Crystal & Space group & Theory & Result \\
\hline
BaO₃Pt & P6₃cm, hexagonal & r2SCAN meta-GGA & calculated band gap 2.35 eV \\
Hf₂NY & P6₃/mmc, hexagonal & r2SCAN meta-GGA & density 9.95 g/cm³; energy above competing phases 195 meV/atom; cohesive energy 6.24 eV/atom; states at Fermi level 0.75 per eV per atom \\